Calculated properties

[DFT-r2SCAN] Ga8NiZr2 (P4/mmm, tetragonal): V_zz(Zr) = -1.25 ×10²¹ V/m², electric field gradient asymmetry η at the zirconium nucleus = 0.00, magnitude of the Zr quadrupole coupling constant = 5.32 MHz, highest Zr NQR frequency = 1.60 MHz, V_zz(Ni) = 0.84 ×10²¹ V/m², electric field gradient asymmetry η at the nickel nucleus = 0.00
[DFT-r2SCAN] RhPt3Sn2 (Pmc21): V_zz(Rh) = -4.49 ×10²¹ V/m², electric field gradient asymmetry η at the rhodium nucleus = 0.96
[DFT-r2SCAN] SrNiIn4 (Cmcm): V_zz(Sr) = 3.36 ×10²¹ V/m², electric field gradient asymmetry η at the strontium nucleus = 0.35, magnitude of the Sr quadrupole coupling constant = 24.8 MHz, highest Sr NQR frequency = 4.09 MHz, V_zz(Ni) = -1.14 ×10²¹ V/m², electric field gradient asymmetry η at the nickel nucleus = 0.19
[r²SCAN+rVV10] ZnTlRb2Cl5 (I4/mcm, tetragonal): V_zz(Zn) = -0.60 ×10²¹ V/m², electric field gradient asymmetry η at the zinc nucleus = 0.00, magnitude of the Zn quadrupole coupling constant = 1.76 MHz, highest Zn NQR frequency = 0.527 MHz
[DFT-r2SCAN] GaIr5Nb4 (Pmmm, orthorhombic): V_zz(Ga) = 5.95 ×10²¹ V/m², electric field gradient asymmetry η at the gallium nucleus = 0.45, magnitude of the Ga quadrupole coupling constant = 24.6 MHz, highest Ga NQR frequency = 12.7 MHz
[r²SCAN+rVV10] PbLi2Cs2Br6 (C2/m, monoclinic): V_zz(Cs) = -1.36 ×10²¹ V/m², electric field gradient asymmetry η at the cesium nucleus = 0.33, magnitude of the Cs quadrupole coupling constant = 0.113 MHz, highest Cs NQR frequency = 0.024 MHz, V_zz(Li) = 0.23 ×10²¹ V/m², electric field gradient asymmetry η at the lithium nucleus = 0.04
[DFT-r2SCAN] YMg3Pd2 (Immm): V_zz(Y) = 7.50 ×10²¹ V/m², electric field gradient asymmetry η at the yttrium nucleus = 0.19
[DFT-r2SCAN] K2P2O5F2 (C2/c, monoclinic): V_zz(K) = -1.55 ×10²¹ V/m², electric field gradient asymmetry η at the potassium nucleus = 0.56, magnitude of the K quadrupole coupling constant = 2.26 MHz, highest K NQR frequency = 1.19 MHz, V_zz(P) = -8.89 ×10²¹ V/m², electric field gradient asymmetry η at the phosphorus nucleus = 0.52
[DFT-r2SCAN] BaCo2In3 (Cmcm): V_zz(Ba) = -9.83 ×10²¹ V/m², electric field gradient asymmetry η at the barium nucleus = 0.04, magnitude of the Ba quadrupole coupling constant = 56.1 MHz, highest Ba NQR frequency = 28.1 MHz, V_zz(Co) = -1.36 ×10²¹ V/m², electric field gradient asymmetry η at the cobalt nucleus = 0.62
[r²SCAN+rVV10] Ta3WSeS7 (R3m): V_zz(W) = -17.7 ×10²¹ V/m², electric field gradient asymmetry η at the tungsten nucleus = 0.00, V_zz(Se) = -10.0 ×10²¹ V/m², electric field gradient asymmetry η at the selenium nucleus = 0.00
[r²SCAN+rVV10] C15H11MnN12 (P-1, triclinic): V_zz(Mn) = 3.71 ×10²¹ V/m², electric field gradient asymmetry η at the manganese nucleus = 0.97, magnitude of the Mn quadrupole coupling constant = 29.6 MHz, highest Mn NQR frequency = 7.87 MHz
[DFT-r2SCAN] Ga4Ru2Sc3 (C2/m, monoclinic): V_zz(Ru) = 9.72 ×10²¹ V/m², electric field gradient asymmetry η at the ruthenium nucleus = 0.46, magnitude of the Ru quadrupole coupling constant = 108 MHz, highest Ru NQR frequency = 31.2 MHz
[r²SCAN+rVV10] C14H15NO3 (P21, monoclinic): V_zz(N) = -9.57 ×10²¹ V/m², electric field gradient asymmetry η at the nitrogen nucleus = 0.13, magnitude of the N quadrupole coupling constant = 4.73 MHz, highest N NQR frequency = 3.70 MHz
[r²SCAN+rVV10] PaKS2 (R-3m, rhombohedral): V_zz(K) = -1.88 ×10²¹ V/m², electric field gradient asymmetry η at the potassium nucleus = 0.04, magnitude of the K quadrupole coupling constant = 2.74 MHz, highest K NQR frequency = 1.37 MHz, V_zz(S) = 0.30 ×10²¹ V/m², electric field gradient asymmetry η at the sulfur nucleus = 0.89
[r²SCAN+rVV10] TaRb2Cl4F2 (C2/m, monoclinic): V_zz(Rb) = -0.48 ×10²¹ V/m², electric field gradient asymmetry η at the rubidium nucleus = 0.46, magnitude of the Rb quadrupole coupling constant = 1.56 MHz, highest Rb NQR frequency = 0.805 MHz, V_zz(Ta) = -15.9 ×10²¹ V/m², electric field gradient asymmetry η at the tantalum nucleus = 0.08
[DFT-r2SCAN] NaSiBO4 (P63, hexagonal): V_zz(Si) = -0.39 ×10²¹ V/m², electric field gradient asymmetry η at the silicon nucleus = 0.69, V_zz(B) = -0.161 ×10²¹ V/m², electric field gradient asymmetry η at the boron nucleus = 0.30, magnitude of the B quadrupole coupling constant = 0.158 MHz, highest B NQR frequency = 0.080 MHz
[DFT-r2SCAN] Ca2Pd4CuAs3 (P-4m2): V_zz(Ca) = -0.28 ×10²¹ V/m², electric field gradient asymmetry η at the calcium nucleus = 0.71, magnitude of the Ca quadrupole coupling constant = 0.276 MHz, highest Ca NQR frequency = 0.056 MHz, V_zz(Cu) = 2.21 ×10²¹ V/m², electric field gradient asymmetry η at the copper nucleus = 0.00
[r²SCAN+U] perovskite CoDyO3: V_zz(Co) = -1.49 ×10²¹ V/m², electric field gradient asymmetry η at the cobalt nucleus = 0.96, magnitude of the Co quadrupole coupling constant = 15.1 MHz, highest Co NQR frequency = 2.92 MHz
[DFT-r2SCAN] LiCa2InGe2 (Pnma): V_zz(Li) = -0.018 ×10²¹ V/m², electric field gradient asymmetry η at the lithium nucleus = 0.80, magnitude of the Li quadrupole coupling constant = 0.018 MHz, highest Li NQR frequency = 0.010 MHz, V_zz(In) = 1.14 ×10²¹ V/m², electric field gradient asymmetry η at the indium nucleus = 0.66
[r²SCAN+rVV10] CoNiTe2 (Ibam, orthorhombic): V_zz(Ni) = 0.67 ×10²¹ V/m², electric field gradient asymmetry η at the nickel nucleus = 0.73, magnitude of the Ni quadrupole coupling constant = 2.64 MHz, highest Ni NQR frequency = 1.43 MHz, V_zz(Co) = -1.70 ×10²¹ V/m², electric field gradient asymmetry η at the cobalt nucleus = 0.96
[r²SCAN+rVV10] struvite-type RbMgPO4·6H2O: V_zz(Rb) = -4.61 ×10²¹ V/m², electric field gradient asymmetry η at the rubidium nucleus = 0.39, magnitude of the Rb quadrupole coupling constant = 14.9 MHz, highest Rb NQR frequency = 7.63 MHz, V_zz(Mg) = 0.79 ×10²¹ V/m², electric field gradient asymmetry η at the magnesium nucleus = 0.27
[DFT-r2SCAN] PdNiCaAs2 (I-4m2, tetragonal): V_zz(Ca) = -0.55 ×10²¹ V/m², electric field gradient asymmetry η at the calcium nucleus = 0.00, magnitude of the Ca quadrupole coupling constant = 0.546 MHz, highest Ca NQR frequency = 0.117 MHz, V_zz(Ni) = 1.28 ×10²¹ V/m², electric field gradient asymmetry η at the nickel nucleus = 0.00
[r²SCAN+rVV10] LaLi2CsI6 (R-3, rhombohedral): V_zz(Cs) = -5.58 ×10²¹ V/m², electric field gradient asymmetry η at the cesium nucleus = 0.00, magnitude of the Cs quadrupole coupling constant = 0.463 MHz, highest Cs NQR frequency = 0.099 MHz, V_zz(Li) = 0.00 ×10²¹ V/m², V_zz(La) = 1.83 ×10²¹ V/m²
[DFT-r2SCAN] In5NiZr (P4/mmm, tetragonal): V_zz(Zr) = -1.67 ×10²¹ V/m², electric field gradient asymmetry η at the zirconium nucleus = 0.00, magnitude of the Zr quadrupole coupling constant = 7.12 MHz, highest Zr NQR frequency = 2.14 MHz, V_zz(Ni) = 0.42 ×10²¹ V/m², electric field gradient asymmetry η at the nickel nucleus = 0.00